| Formula | Case | Functional | Remark | Result |
|---|---|---|---|---|
| elementary step MoO2(C2H4)I* + * → MoO2I* + C2H4* on Mo(110) | - | RPBE//rev-vdW-DF2 | this method puts whole depositions too far uphill; a bond is so stretched that an adsorbate may be little more than its pieces | energy of reaction with all species adsorbed separately -0.48 eV |
| the reaction BH2Br* → BH2* + Br* on W(110) | - | optB88-vdW//rev-vdW-DF2 | not checked against measurements | energy of reaction with all species adsorbed separately -0.91 eV |
| reaction cyclo[CH2CH2CHCHCH]* → CpH* + H* on Ni-terminated δ-Ni2Si(100) (axes b < a < c) | - | RPBE//rev-vdW-DF2 | not checked against measurements | energy of reaction with all species adsorbed separately -0.23 eV |
| the reaction CH3NCH2* → CH3NCH* + H* on Al-terminated Al3Ti(110) | - | r2SCAN+rVV10//rev-vdW-DF2 | not checked against measurements | energy of reaction with all species adsorbed separately 0.17 eV |
| hydrogenated amorphous silicon carbide (SiC:H) with 42% H (modelled as Si40C44H60) | reaction Si-C + H2 → Si-H + H-C of one molecule with one Si-C bond, at one 1.88 Å bond picked as typical, with the attacked Si bonded to 1 H and 3 C, and the leaving C to 2 H and 2 Si at angles of 108°, 111° and 112° to the bond | r2SCAN on r2SCAN+rVV10 geometries | the same calculation in r2SCAN+rVV10 missed its lab check on reaction energies; the glass is a bond-switching model | energy of the product minus that of the free molecule plus the empty glass 0.33 eV |
| the reaction RuCl4* → RuCl3* + Cl* on Ru(0001) | - | RPBE//rev-vdW-DF2 | this method puts whole depositions too far uphill | energy of reaction with all species adsorbed separately -0.12 eV |
| elementary step CH3CH2CH* + * → CH3CH2C* + H* on Rh(211) | - | r2SCAN+rVV10//rev-vdW-DF2 | not checked against measurements; the slab's lower magnetic state isn't used | energy of reaction with all species adsorbed separately -0.69 eV |
| the reaction Ru(C6H6)* → Ru(cyclo[CCHCHCHCHCH])* + H* on Ru/Si-terminated CsCl-type RuSi(110) | - | rev-vdW-DF2 | this method puts whole depositions too far uphill | energy of reaction with all species adsorbed separately 1.34 eV |
| SiHCl2(a) → SiHCl(a) + Cl(a) on the Si-terminated (10-12) face of NbSi2 | - | rev-vdW-DF2 | not checked against measurements | energy of reaction with all species adsorbed separately -0.68 eV |
| the reaction IrHF5* + H* → IrF5* + H2* on Al/Ir-terminated IrAl(110) | - | optB88-vdW//rev-vdW-DF2 | this method puts whole depositions too far uphill | energy of reaction with all species adsorbed separately 0.15 eV |
| Si0.5Ge0.5(100)(2×1) at 1 ML H coverage (one H on each dimer atom) | reaction Si-H* + BCl3 → Si-Cl* + BHCl2, 1.22 nm² cell | HSE06-D3(BJ)//r2SCAN+rVV10 | not checked against measurements; one random arrangement of the alloy | ΔE, separated reactants → adsorbed products -0.52 eV; reaction energy between isolated reactants and isolated products -0.29 eV; gaseous product desorption energy 0.23 eV |
| the reaction SiH3CH2CHCH2* → CH2CHCH2* + SiH3* on Ni/Si-terminated NiSi(111) | - | optB88-vdW//rev-vdW-DF2 | not checked against measurements | energy of reaction with all species adsorbed separately -0.97 eV |
| amorphous SiO2 with 4.1 OH/nm² | reaction O-H* + MoO2Br2 → O-MoO2Br* + HBr, 1.45 nm² cell | r2SCAN+rVV10 | not checked against measurements; one patch of a glass that a learned potential made; the slab has a lower form | ΔE, separated reactants → adsorbed products -0.22 eV; reaction energy between isolated reactants and isolated products 0.16 eV; gaseous product desorption energy 0.38 eV |
| β-Si3N4(0001) with a mixed termination of 6.0 NH2 nm⁻² and 6.0 NH nm⁻² | etch step (*N)2(*NH)Si(SH) + HF(g) + H2O(g) → (*N)2(*NH)SiF + H2O(g) + H2S(g) (HF replacing SH, with H2O as the proton's relay), 1.50 nm² cell | r2SCAN+rVV10 | not checked against measurements | ΔE_rxn with reactants and products at infinite separation -0.94 eV; adsorbed product complex energy with respect to the isolated reactants -1.62 eV; energy required to desorb both gaseous products 0.68 eV |
| CH3NH2(a) → CH2NH2(a) + H(a) on the Al-terminated (110) face of Al3Ta | - | rev-vdW-DF2 | not checked against measurements | energy of reaction with all species adsorbed separately 0.42 eV |
| Mo(NH2)(CO)5* dissociation to Mo(CO)5* + NH2* on β-Mo2N(001) (Mo/N termination) | - | rev-vdW-DF2 | this method puts whole depositions too far uphill | energy of reaction with all species adsorbed separately -1.36 eV |